DFT results

formula  theory  energy of mixing from Pd and Pt in the Fm-3m structure [meV/atom]
L10 PtPd  EAM (force field)  12.12